- Al8Hf2Pd (P4/mmm): r²SCAN Hf 5d electron count per atom (filled states) 3.5, occupied Hf 5d band center relative to the Fermi level -2.95 eV, Pd 4d electron count per atom (filled states) 9.3, occupied Pd 4d band center relative to the Fermi level -5.26 eV, Al 3p electron count per atom (filled states) 2.1, occupied Al 3p band center relative to the Fermi level -4.18 eV